Calculated properties

Compound  System  Functional  Remark  Core-level O 1s binding energy (from the vacuum level of the adsorbate-free surface, calibrated to one measured line) [eV]  Core-level O 1s binding-energy shift (relative to the substrate's own line) [eV]  Initial-state part of the O 1s shift (relative to the substrate's own line) [eV]  Final-state (screening) part of the O 1s shift (relative to the substrate's own line) [eV]
OH-terminated m-HfO2(001) (7.6 bridging OH nm⁻²)  surface O atom (bonded to 2 Hf, and to Mo of the adsorbate; 0.1 Å below the adsorbate-free surface's top heavy atom; O-Hf 2.16 to 2.19 Å, O-adsorbate Mo 1.92 Å) beside the adsorbed product of the step O-H* + O-MoO2Cl* → (O)2MoO2* + HCl (earlier: MoO2Cl2 binds at O-H and loses Cl as HCl), areal coverage of 0.95 per square nanometer  r2SCAN ΔSCF on r2SCAN+rVV10 geometries  its lab check passed, but had no case like this; the product may have lower forms  536.27  0.97  0.93  0.04